{"compound": "wz-AlN", "system": "(0001) thin film under +2% biaxial strain", "method": "DFT (LDA)", "remark": "not checked against measurements", "longitudinal sound speed along c at open circuit [km/s]": 10.48}
{"compound": "the aqueous reaction Si(OH)3(CH2CH3) + HF → CH3(CH3) + SiF(OH)3", "system": "undissociated molecules at 1 mol/L in pure water, no explicit solvent", "method": "ωB97M-V/C-PCM//B3LYP-D4", "remark": "checked against only a few measurements", "Gibbs energy of reaction at 25 °C [kJ/mol]": -145.0}